First-principles data

ordered W0.5Mo0.5O3 (Pmc21, No. 26) (+1.5% biaxial strain in the (001) plane) was studied in rev-vdW-DF2, where its conduction-band effective mass equals 0.99 m_e.
Within GFN1-xTB (tight binding), GaB3N3P (Pmm2, No. 25) is found to have a conduction-band effective mass of 0.73 m_e.
ordered Ga0.5Al0.5N (P3m1, No. 156) was studied in r2SCAN+D3(BJ), where its conduction-band effective mass equals 0.25 m_e.
Within RPBE, cubic PbZrO3 is found to have a conduction-band effective mass of 0.29 m_e.
Within DFT-PBE, ordered Mg0.25Cd0.5Hg0.25S (P3m1, No. 156) is found to have a conduction-band effective mass of 0.11 m_e.
Within DFT-PBEsol, ordered In0.75Ga0.25P (Amm2, No. 38) is found to have a conduction-band effective mass of 0.06 m_e.
Within vdW-DF-cx, LiSbTe2 (R-3m, No. 166) is found to have a conduction-band effective mass of 0.15 m_e.
tetragonal perovskite BaTiO3 (+1% uniaxial strain along [100]) was studied in DFT-r2SCAN, where its conduction-band effective mass equals 0.67 m_e. Experiment gives BaTiO3 (P4mm) an electron mass of 6.5 m_e (n-type).
Within DFT-PBEsol, ordered Na0.75Li0.25Br (P-43m, No. 215) is found to have a conduction-band effective mass of 0.40 m_e.
Within DFT-PBE, LaLuAl2O6 (I-42m, No. 121) (+3% biaxial strain in the (001) plane) is found to have a conduction-band effective mass of 0.85 m_e.
Within DFT-PBEsol, NbVO5 (Cm, No. 8) (+1.5% biaxial strain in the (001) plane) is found to have a conduction-band effective mass of 1.11 m_e.
Al3P2As (Imm2, No. 44) was studied in r2SCAN+D3(BJ) (remark: doubtful), where its conduction-band effective mass equals 0.32 m_e.
Within DFT-PBEsol, Na2Be3S4 (P-6m2, No. 187) (-1.2% biaxial strain in the (0001) plane) is found to have a conduction-band effective mass of 0.55 m_e.
Within rev-vdW-DF2, ordered SnS0.5Se0.5 (P21/m, No. 11) is found to have a conduction-band effective mass of 0.21 m_e.
Within DFT-r2SCAN, MgZn2O3 (Imm2) (at 10 GPa) is found to have a conduction-band effective mass of 0.28 m_e.
Cs2PdF6 (Fm-3m) (on the lattice of Rb2PdF6) was studied in DFT (LDA), where its conduction-band effective mass equals 1.87 m_e.
Within DFT (LDA), β-GaSe (P63/mmc) (+3.38% shear strain between [1-100] and [0001]) is found to have a conduction-band effective mass of 0.10 m_e. As measured, unstrained GaSe (hexagonal, P63/mmc) has an electron mass of 0.5 m_e (in the basal plane).
Within DFT (LDA), ordered Cs3SeI0.5Cl0.5 (P-6m2, No. 187) is found to have a conduction-band effective mass of 0.33 m_e.
cubic LaAlO3 (+1.6% biaxial strain in the (001) plane) was studied in DFT-PBEsol, where its conduction-band effective mass equals 0.51 m_e.
Within DFT-PBEsol, a two-dimensional structure of CdI2 (+2% biaxial strain in its plane) is found to have a conduction-band effective mass of 0.47 m_e.
Cu3VSe2S2 (Cmm2, No. 35) (+1.2% biaxial strain in the (010) plane) was studied in DFT-r2SCAN (remark: doubtful), where its conduction-band effective mass equals 1.70 m_e.
Within DFT-PBEsol, In2Ga2AlN5 (Imm2) is found to have a conduction-band effective mass of 0.12 m_e.
Cs4HgCdTe2 (R-3m) (+2% biaxial strain in the (0001) plane) was studied in DFT-PBE (remark: doubtful: the k-points may have missed a band edge, or a crossing of bands), where its conduction-band effective mass equals 0.35 m_e.
Within AM05, ordered Ba0.5Ca0.5HfO3 (P4/mmm, No. 123) is found to have a conduction-band effective mass of 0.48 m_e.